Simulation summary

DFT-PBEsol gives the (0 1 0) Pd4Ni2Si3 surface (#38) (film thickness 5.3 Å) a surface energy of 2.15 J/m2.

DFT-PBE predicts that Ta2AsP (#44) (remark: without LO-TO splitting) has a highest zone-center phonon frequency of 376 cm-1.